Li3AgIn2Cl6 (C2)
functional: DFT (r2SCAN)
mean Li–neighbor distance (5 nearest neighbors): 2.509 Å
mean Ag–neighbor distance (5 nearest neighbors): 2.668 Å

ordered Hf0.5Zr0.5O (#150)
functional: LAK
heat of formation: -2.87 eV per atom